Calculated properties

Formula  Symmetry  Case  Method  Remark  Result  experimental value
HfCrPt$_6$  P4/mmm  -  WC  doubtful: it includes the strain energy of another functional's geometry  E$_{form}$ -0.7 eV/atom  -
TaCu$_2$  I4/mmm  -  EAM (force field)  -  elastic constant C$_{11}$ 183.5 GPa; elastic constant C$_{12}$ 51.52 GPa; elastic constant C$_{13}$ 121.5 GPa; elastic constant C$_{33}$ 189.0 GPa; elastic constant C$_{44}$ 90.17 GPa  -
Mn$_2$NiZn$_3$  P4/mmm  -  MACE-MPA-0 (machine-learned potential)  without LO-TO splitting  highest-frequency Γ mode without LO–TO splitting 241 cm-1  -
VPd$_7$  I4/mmm  biaxial ε$_∥$ = +2%, (110) plane  DFT-PBEsol  -  average volume per atom 15 Å³ per atom  -
NiAl  R-3m  -  PET-OMat-S (machine-learned potential)  -  incompressibility 136 GPa  NiAl (Pm-3m): bulk modulus 166 GPa
Hf$_3$V$_3$GeSi$_2$  P-62m  -  DFT (r2SCAN)  -  elastic constant C$_{13}$ 102.7 GPa; elastic constant C$_{33}$ 231.1 GPa; elastic constant C$_{44}$ 130.3 GPa; largest single-site spin moment (m$_{max}$) 1.532 μ_B; Voigt-Reuss-Hill Poisson ratio ν$_{VRH}$ 0.216; isotropic aggregate V$_P$ 5.558 km/s  -
Cs$_5$AgO$_2$Te  P4/mmm  -  DFT (r2SCAN)  -  length of lattice vector a 5.982 Å; lattice parameter c 9.924 Å; calculated density 4.357 g/cm³; nearest-neighbor distance averaged over all atoms 2.778 Å  -
V2MoSe4Te2  P3m1  -  r2SCAN+rVV10  -  calculated density 6.179 g/cm³; nearest-neighbor distance averaged over all atoms 2.576 Å; length of lattice vector a 3.407 Å; lattice parameter c 20.55 Å; average distance from the V site to its 6 nearest neighbors 2.513 Å  -
rhombohedral BiFeO3  R3c  -  mTASK  -  net magnetic moment μ 0.0 μB per atom  BiFeO3 (perovskite): saturation moment per atom 0.01 μB (in a saturating field, 5 K, weak ferromagnetism of canted antiferromagnet, epitaxial film, SQUID magnetometry)
Cd4ZnSTeSe3  C2  +1.6% uniaxial strain along [010]  DFT-PBEsol  -  energy difference ΔE with respect to the unstrained lattice 0.618 meV atom⁻¹; σ (uniaxial, tension positive) 0.488 GPa  -
TlCrO$_2$Cl$_2$  Pmm2  FM  rVV10  -  E$_{form}$ -1.2 eV/atom  -
ordered Ga$_{0.5}$Al$_{0.5}$P$_{0.5}$Sb$_{0.5}$  P-4m2  -  PET-OMAD-S (machine-learned potential)  -  arithmetic mean of the Voigt and Reuss shear moduli 33.76 GPa; isotropic Young's modulus in the Voigt–Reuss–Hill (VRH) scheme 85.97 GPa; elastic constant C$_{11}$ 116.1 GPa; elastic constant C$_{12}$ 26.33 GPa; elastic constant C$_{13}$ 47.43 GPa; elastic constant C$_{33}$ 94.12 GPa  -